Computed values

## ZrNbAl$_6$ [Amm2, No. 38], keeping the ZrNbZn$_6$ lattice
r2SCAN results
density of electronic states g(E) within roughly 0.4 eV on either side of the Fermi level: 0.460 states/eV per atom